## ordered Si₀.₅Ge₂.₅N₄ (Pm)
PET-MAD-S 1.6 (machine-learned potential) results
E_f: -0.37 eV per atom